Calculations on Li on Zn's site next to interstitial H in InGaZnO4 (space group P2/m) (Ga and Zn ordered in rows, charge +1, spin 1/2, about C1 symmetry, nucleus: In with 6 O at 2.14 to 2.29 Å and 1 H at 2.41 Å, 4.75 Å from the atom with the most spin) with r2SCAN on HSE06 geometries (remark: the isotropic part lacks core polarization) yield a Fermi contact hyperfine parameter a of ¹¹⁵In of -43.6 MHz and a ¹¹⁵In dipolar hyperfine coupling T (A∥ = A_iso + 2T) of 0.76 MHz. With HSE06, we obtain for S on the O site in bixbyite diindium trioxide (space group Ia-3) (charge +3, spin 1/2, about C1 symmetry, nucleus: In with 4 O at 2.04 to 2.11 Å and 1 S at 2.51 Å, 2.51 Å from the atom with the most spin) (remark: this charge is never the stable one; the isotropic part lacks core polarization) a Fermi contact hyperfine parameter a of ¹¹⁵In of -99.4 MHz and a ¹¹⁵In dipolar hyperfine coupling T (A∥ = A_iso + 2T) of 14.6 MHz.